Calculated properties

r²SCAN gives ScVCo2Sb2 (No. 31) (300 K) a lattice thermal conductivity of 11 W/(m·K), a monoisotopic lattice thermal conductivity of 11 W/(m·K), a phonon thermal conductivity for a grain size of 100 nm of 6.4 W/(m·K), a lattice thermal diffusivity (D_lat) of 4.9 mm²/s, a C_V of 2.22 MJ/(m³ K) and a heat-capacity-weighted mean anharmonic linewidth relative to frequency (%) of 0.53.
r2SCAN+U gives LiVO2 (C2/m) (at 300 K) an a-axis phonon thermal conductivity κ_ph of 13 W/(m·K), a κ_L,b of 13 W/(m·K) and a κ_lat (c axis) of 6.8 W/(m·K).
r²SCAN gives NiGe3P4 (No. 121) (300 K) an a-axis phonon thermal conductivity κ_ph of 52 W/(m·K), a κ_L,b of 52 W/(m·K) and a κ_lat (c axis) of 46 W/(m·K).
r²SCAN predicts that Ca5Si2N6 (No. 12) (300 K) has an a-axis phonon thermal conductivity κ_ph of 2.4 W/(m·K), a κ_L,b of 1.7 W/(m·K) and a κ_lat (c axis) of 1.9 W/(m·K).
r²SCAN gives Ba3CaRu2O9 (No. 164) (600 K) a lattice thermal conductivity of 2.2 W/(m·K), a monoisotopic lattice thermal conductivity of 2.2 W/(m·K), a phonon thermal conductivity for a grain size of 100 nm of 1.9 W/(m·K), a lattice thermal diffusivity (D_lat) of 0.78 mm²/s, a C_V of 2.79 MJ/(m³ K) and a heat-capacity-weighted mean anharmonic linewidth relative to frequency (%) of 4.5.
r2SCAN+rVV10 gives BaTeSe (No. 9) (300 K) an a-axis phonon thermal conductivity κ_ph of 0.68 W/(m·K), a κ_L,b of 0.71 W/(m·K) and a κ_lat (c axis) of 0.81 W/(m·K).
r2SCAN+rVV10 gives BiCuSe2 (Pnma) (at 300 K) an a-axis phonon thermal conductivity κ_ph of 1.6 W/(m·K), a κ_L,b of 2.2 W/(m·K) and a κ_lat (c axis) of 0.79 W/(m·K).
r²SCAN gives CaSnIrO6 (No. 163) (300 K) a lattice thermal conductivity of 7.3 W/(m·K), a monoisotopic lattice thermal conductivity of 7.4 W/(m·K), a phonon thermal conductivity for a grain size of 100 nm of 4.9 W/(m·K), a lattice thermal diffusivity (D_lat) of 3.1 mm²/s, a C_V of 2.36 MJ/(m³ K) and a heat-capacity-weighted mean anharmonic linewidth relative to frequency (%) of 1.4.
r2SCAN+U gives BaV(PO4)2 (C2/m) (at 300 K) a lattice thermal conductivity of 2.5 W/(m·K), a monoisotopic lattice thermal conductivity of 2.5 W/(m·K), a phonon thermal conductivity for a grain size of 100 nm of 2.2 W/(m·K), a lattice thermal diffusivity (D_lat) of 1.2 mm²/s, a C_V of 2.03 MJ/(m³ K) and a heat-capacity-weighted mean anharmonic linewidth relative to frequency (%) of 3.4.
r2SCAN+rVV10 gives tritin tetraoxide (No. 14) (300 K) a lattice thermal conductivity of 8.6 W/(m·K), a monoisotopic lattice thermal conductivity of 8.8 W/(m·K), a phonon thermal conductivity for a grain size of 100 nm of 4.5 W/(m·K), a lattice thermal diffusivity (D_lat) of 4.2 mm²/s, a C_V of 2.05 MJ/(m³ K) and a heat-capacity-weighted mean anharmonic linewidth relative to frequency (%) of 1.2.
r2SCAN+U gives La3FeO6 (No. 36) (600 K) a lattice thermal conductivity of 1.8 W/(m·K), a monoisotopic lattice thermal conductivity of 1.8 W/(m·K), a phonon thermal conductivity for a grain size of 100 nm of 1.5 W/(m·K), a lattice thermal diffusivity (D_lat) of 0.73 mm²/s, a C_V of 2.48 MJ/(m³ K) and a heat-capacity-weighted mean anharmonic linewidth relative to frequency (%) of 5.7.
r2SCAN+rVV10 predicts that CaSnSe3 (R-3) (at 600 K) has an a-axis phonon thermal conductivity κ_ph of 1.3 W/(m·K), a κ_L,b of 1.3 W/(m·K) and a κ_lat (c axis) of 1.2 W/(m·K).
r²SCAN predicts that Ba3Sc2O6 (No. 139) (300 K) has an a-axis phonon thermal conductivity κ_ph of 5.0 W/(m·K), a κ_L,b of 5.0 W/(m·K) and a κ_lat (c axis) of 3.3 W/(m·K).
r2SCAN+rVV10 gives Cs3GaSe3 (No. 14) (300 K) a lattice thermal conductivity of 0.29 W/(m·K), a monoisotopic lattice thermal conductivity of 0.29 W/(m·K), a phonon thermal conductivity for a grain size of 100 nm of 0.27 W/(m·K), a lattice thermal diffusivity (D_lat) of 0.26 mm²/s, a C_V of 1.09 MJ/(m³ K) and a heat-capacity-weighted mean anharmonic linewidth relative to frequency (%) of 5.9.
r2SCAN+U predicts that ilmenite-type NiMnO3 (R-3) (at 600 K) has an a-axis phonon thermal conductivity κ_ph of 11 W/(m·K), a κ_L,b of 11 W/(m·K) and a κ_lat (c axis) of 9.7 W/(m·K).
r²SCAN predicts that Be2TeSe (No. 115) (600 K) has a lattice thermal conductivity of 21 W/(m·K), a monoisotopic lattice thermal conductivity of 24 W/(m·K), a phonon thermal conductivity for a grain size of 100 nm of 12 W/(m·K), a lattice thermal diffusivity (D_lat) of 11 mm²/s, a C_V of 1.97 MJ/(m³ K) and a heat-capacity-weighted mean anharmonic linewidth relative to frequency (%) of 1.0.
r²SCAN gives Co2MnSe4 (No. 227) (600 K) a lattice thermal conductivity of 5.8 W/(m·K), a monoisotopic lattice thermal conductivity of 5.9 W/(m·K), a phonon thermal conductivity for a grain size of 100 nm of 3.6 W/(m·K), a lattice thermal diffusivity (D_lat) of 2.7 mm²/s, a C_V of 2.16 MJ/(m³ K) and a heat-capacity-weighted mean anharmonic linewidth relative to frequency (%) of 1.2.
r²SCAN predicts that CaAlSiH (No. 156) (300 K) has a lattice thermal conductivity of 8.4 W/(m·K), a monoisotopic lattice thermal conductivity of 8.7 W/(m·K), a phonon thermal conductivity for a grain size of 100 nm of 6.5 W/(m·K), a lattice thermal diffusivity (D_lat) of 4.9 mm²/s, a C_V of 1.73 MJ/(m³ K) and a heat-capacity-weighted mean anharmonic linewidth relative to frequency (%) of 1.1.
r2SCAN+rVV10 gives ZrNBr (Pmmn) (at 600 K) a lattice thermal conductivity of 3.6 W/(m·K), a monoisotopic lattice thermal conductivity of 3.6 W/(m·K), a phonon thermal conductivity for a grain size of 100 nm of 3.1 W/(m·K), a lattice thermal diffusivity (D_lat) of 2.0 mm²/s, a C_V of 1.82 MJ/(m³ K) and a heat-capacity-weighted mean anharmonic linewidth relative to frequency (%) of 5.3.
r2SCAN+rVV10 gives BaGe2As2 (P42mc) (at 300 K) an a-axis phonon thermal conductivity κ_ph of 1.7 W/(m·K), a κ_L,b of 1.7 W/(m·K) and a κ_lat (c axis) of 1.7 W/(m·K).
r²SCAN gives aluminium monoxycarbide (No. 122) (300 K) an a-axis phonon thermal conductivity κ_ph of 39 W/(m·K), a κ_L,b of 39 W/(m·K) and a κ_lat (c axis) of 46 W/(m·K).
r²SCAN gives Ga4CO4 (No. 36) (600 K) an a-axis phonon thermal conductivity κ_ph of 11 W/(m·K), a κ_L,b of 6.4 W/(m·K) and a κ_lat (c axis) of 8.3 W/(m·K).
r²SCAN gives rock-salt titanium monocarbide (No. 225) (600 K) (remark: metallic, and in good metals electrons carry most of the heat; by r2SCAN, their part is 63 W/(m K) at 300 K; the lattice part leaves out scattering by electrons, so may be too high) a lattice thermal conductivity of 34 W/(m·K), a monoisotopic lattice thermal conductivity of 35 W/(m·K), a phonon thermal conductivity for a grain size of 100 nm of 25 W/(m·K), a lattice thermal diffusivity (D_lat) of 9.2 mm²/s, a C_V of 3.68 MJ/(m³ K) and a heat-capacity-weighted mean anharmonic linewidth relative to frequency (%) of 1.0.
r²SCAN gives AgPtTeO6 (No. 15) (300 K) an a-axis phonon thermal conductivity κ_ph of 13 W/(m·K), a κ_L,b of 12 W/(m·K) and a κ_lat (c axis) of 3.5 W/(m·K).